Calculated properties

| Formula | Symmetry | System | Theory | Strain-induced change in total energy [meV/atom] | Average in-plane stress (tensile positive) [GPa] |
|---|---|---|---|---|---|
| ordered NiGe0.25Si0.75 | R3, #146 | -2.4% biaxial strain in the (0001) plane | PET-OMat-S (machine-learned potential) | 7.811 | -4.472 |